First-principles data

compound	symmetry	system	method	theoretical band gap [eV]
Cs2Tl2NiPdSe4	Pmn21	2 + 2 superlattice	Hartree-Fock	6.23
Y2Si3Ge3	C2/m	2 + 2 superlattice	N12	0.00
YPdAsP	P4/nmm	-	hybrid DFT (HSE06)	0.00
In4SeS	R3m	superlattice, 1/1 stacking	HISS	0.00
In2Al2N3As	P3m1	-	DFT (PBEsol)	0.00
silicon(IV) sulfide	-	two-dimensional structure, bilayer, 180° twist, S above subsurface S	HSE06+D3	2.25
Ti2TaNbBi2	P21/m	superlattice, 2/2 stacking	hybrid DFT (HSE06)	0.00
Sr2AgHgBi2	P3m1	1 + 1 superlattice	hybrid DFT (HSE06)	0.00